{"compound": "trigonal Mg2ZnO3", "space_group": "P-3m1", "system": "-1.6% biaxial strain in the (0001) plane", "method": "HSE06@PBE", "computed band-gap energy [eV]": 5.10}